Calculated properties

RbMnP2S7 [C2] | r²SCAN+rVV10 | computed E_CBM − E_VBM in the gapped spin channel 2.10 eV
silver beryllium chloride AgBe2Cl6 [C2/c, No. 15] | r2SCAN meta-GGA | computed E_CBM − E_VBM in the gapped spin channel 5.21 eV
barium copper fluoride Ba4Cu6F19 [I23, No. 197] | r²SCAN+U | computed E_CBM − E_VBM in the gapped spin channel 5.43 eV
Ca3Cu2V3O12 [Fddd] | r²SCAN+U | computed E_CBM − E_VBM in the gapped spin channel 2.11 eV
Na3YbF7 [Cm] | r2SCAN meta-GGA | computed E_CBM − E_VBM in the gapped spin channel 7.27 eV
radium ytterbium tungsten oxide Ra2YbWO6 [Fm-3m, No. 225] | r²SCAN+U | computed E_CBM − E_VBM in the gapped spin channel 1.59 eV
barium palladium americium oxide Ba2PdAmO6 [Fm-3m, No. 225] | r2SCAN meta-GGA | computed E_CBM − E_VBM in the gapped spin channel 2.11 eV
strontium ytterbium iridium oxide Sr7YbIr2O12 [R32, No. 155] | r2SCAN meta-GGA | computed E_CBM − E_VBM in the gapped spin channel 2.96 eV
silver plutonium chloride Ag3PuCl8 [C2/m, No. 12] | r²SCAN+rVV10 | computed E_CBM − E_VBM in the gapped spin channel 1.69 eV
cobalt vanadium silicide Co2VSi [Fm-3m, No. 225] | r2SCAN meta-GGA | computed E_CBM − E_VBM in the gapped spin channel 1.13 eV
Pa2NHTe2 [Ibam] | r2SCAN meta-GGA | computed E_CBM − E_VBM in the gapped spin channel 1.12 eV
strontium calcium manganese oxide Sr2CaMnO6 [Pm, No. 6] | r²SCAN+U | computed E_CBM − E_VBM in the gapped spin channel 3.36 eV
cubic CoSe2 [Pa-3, No. 205] | r2SCAN meta-GGA | computed E_CBM − E_VBM in the gapped spin channel 1.00 eV
Tl3Cu2CrF9 [C2/m] | r²SCAN+U | computed E_CBM − E_VBM in the gapped spin channel 3.07 eV
NaZn(CO3)2 [R-3, No. 148] | r2SCAN meta-GGA | computed E_CBM − E_VBM in the gapped spin channel 5.50 eV
PaHSeI [R3m, No. 160] | r²SCAN+rVV10 | computed E_CBM − E_VBM in the gapped spin channel 2.62 eV
rubidium neptunium titanium sulfide Rb2Np2TiS6 [C2/m, No. 12] | r²SCAN+rVV10 | computed E_CBM − E_VBM in the gapped spin channel 2.45 eV
Sr3La [P-6m2] | r2SCAN meta-GGA | computed E_CBM − E_VBM in the gapped spin channel 0.14 eV
Ni3BrCl7 [Cm] | r²SCAN+U+rVV10 | computed E_CBM − E_VBM in the gapped spin channel 2.03 eV
Cs2IrBr4Cl2 [I4/mmm] | r²SCAN+rVV10 | computed E_CBM − E_VBM in the gapped spin channel 1.88 eV
SrPdSbO6 [P312, No. 149] | r2SCAN meta-GGA | computed E_CBM − E_VBM in the gapped spin channel 2.35 eV
barium magnesium niobium oxide Ba2MgNbO6 [Fm-3m, No. 225] | r2SCAN meta-GGA | computed E_CBM − E_VBM in the gapped spin channel 4.30 eV
Sr3SbO6 [R-3, No. 148] | r2SCAN meta-GGA | computed E_CBM − E_VBM in the gapped spin channel 4.77 eV
rubidium potassium cadmium fluoride Rb2KCdF6 [P21/c, No. 14] | r2SCAN meta-GGA | computed E_CBM − E_VBM in the gapped spin channel 6.40 eV
Ce4CmO9 [Imm2, No. 44] | r²SCAN+U | computed E_CBM − E_VBM in the gapped spin channel 2.54 eV
rubidium silver fluoride RbAg5F8 [C2/m, No. 12] | r2SCAN meta-GGA | computed E_CBM − E_VBM in the gapped spin channel 2.03 eV
CaMn3O6 [Cmc21] | r²SCAN+U | computed E_CBM − E_VBM in the gapped spin channel 3.79 eV
europium protactinium oxide Eu3PaO6 [R-3, No. 148] | r2SCAN meta-GGA | computed E_CBM − E_VBM in the gapped spin channel 3.97 eV
ordered MnBr0.5Cl2.5 [Amm2, No. 38] | r²SCAN+U+rVV10 | computed E_CBM − E_VBM in the gapped spin channel 2.85 eV
EuMnTeO6 [P312, No. 149] | r²SCAN+U | computed E_CBM − E_VBM in the gapped spin channel 3.83 eV
cobalt chromium oxide CoCrO4 [I41md, No. 109] | r²SCAN+U | computed E_CBM − E_VBM in the gapped spin channel 2.44 eV
Y-Sn-Bi compound Y8SnBi5 [I-4, No. 82] | r²SCAN+rVV10 | computed E_CBM − E_VBM in the gapped spin channel 0.49 eV